First-principles data

Zr₃ZnO (space group Cmcm), (130) slab, terminated by Zn over Zr by DFT-r2SCAN -> surface relaxation Δz of the outer Zn atoms (relative to the slab center, outward positive) 0.00 Å
ErSF (space group P4/nmm), (101) slab, terminated by S over F by DFT-r2SCAN -> surface relaxation Δz of the outer S atoms (relative to the slab center, outward positive) 0.07 Å
antiperovskite Sc₃SnC, (110) slab, terminated by half a layer of Sc over ScSnC by DFT-r2SCAN -> surface relaxation Δz of the outer Sc atoms (relative to the slab center, outward positive) -0.28 Å
Zr₂O(AsO₄)₂ (space group C2/m), (201̄) slab, terminated by O over O and As by DFT-r2SCAN -> surface relaxation Δz of the outer O atoms (relative to the slab center, outward positive) -0.03 Å